Simulation summary

compound; symmetry; case; theory; remark; result
Au3Sn6BiSb2; C2/m; -0.75% uniaxial strain along [001]; r²SCAN; -; volume 26 Å³/atom
TiPtAl2; Fm-3m; -; PET-OMat-S (machine-learned potential); -; bulk modulus 137 GPa
Ga2SeS; R3m; -; rev-vdW-DF2; -; volume 23 Å³/atom
Hf2ZnN; R-3m; +1.2% biaxial strain in the (0001) plane; PET-OMat-S (machine-learned potential); -; "energy relative to the unstrained cell 3.939 meV/atom; mean in-plane stress, positive in tension 3.314 GPa"
Mg2STe; R3m; -; PBEsol; -; volume 28 Å³/atom
BaCa3Zn4Ge4; C2/m; -; HISS; -; "density of states within about 0.4 eV of the Fermi level 0.110 states/eV per atom; energy of mixing from BaZnGe and CaZnGe in the P63/mmc structure 14.93 meV/atom"
BaNi2Ti2O7; I4/mmm; -; MS0; "not the ground state; doubtful: it includes the strain energy of another functional's geometry"; energy of formation -2.6 eV/atom
In2S2Te; I4_1md; -; WC; -; mean electron mass 0.21 m_e
ZrPdIn5; P4/mmm; -; PBEsol; -; "density of states within about 0.2 eV of the Fermi level 0.426 states/eV per atom; shear modulus (Hill average) 25.15 GPa; Young's modulus (Hill average) 68.76 GPa; elastic constant C11 121.9 GPa; elastic constant C12 56.71 GPa; elastic constant C13 74.50 GPa"
HfMo2N; P4/nmm; -; PBEsol+DMFT; -; "largest lasting moment of a d shell in the paramagnet 0.105 μB; largest instantaneous moment of a d shell 1.746 μB; mass enhancement of the quasiparticles 1.090"
Hg8Se3Te5; P3m1; -; PBEsol; -; bulk modulus 44 GPa
CaCuRuSi2; I-4m2; -; HSE06; -; energy of formation -0.5 eV/atom
CsAlSe3; Cc; +1.6% biaxial strain in the (001) plane; r²SCAN; without LO-TO splitting; top optical phonon 404 cm-1
Al3PAs2; Imm2; +3% biaxial strain in the (001) plane, other dimensions held; PBEsol; -; "energy relative to the unstrained cell 19.96 meV/atom; mean in-plane stress, positive in tension 4.572 GPa"
Mg2HfS3O; Cm; -; MACE-MPA-0 (machine-learned potential); -; volume 21 Å³/atom
LaRu2AsP; I4mm; -; PBEsol; -; "resistivity times mean free path, ρλ (in the basal plane) 21.24 10⁻¹⁶ Ω m²; resistivity times mean free path, ρλ (along c) 8.956 10⁻¹⁶ Ω m²; Poisson's ratio (Hill average) 0.254; longitudinal speed of sound in a polycrystal 4.943 km/s; transverse speed of sound in a polycrystal 2.837 km/s; elastic Debye temperature 360.4 K"